Crystal & System & Method & Remark & Core-level Ta 4f7/2 binding-energy shift (relative to the substrate's own line) [eV] \\
\hline
clean, distorted cubic TaN(100) surface & surface Ta atom (bonded to 5 N, and to Si of the adsorbate; 0.6 Å below the adsorbate-free surface's top heavy atom) beside reacted SiH2Cl2 (split into ClH2Si (on Ta) and Cl (on Ta)), surface coverage 0.65 nm⁻² & RPBE ΔSCF on r²SCAN+rVV10 geometries & its lab check passed, but had no case like this; the thin slab distorts; the surface is metastable, as it has a lower form; the slab is probably too thin, so it may be 0.4 eV off; other products may be lower & -0.45 \\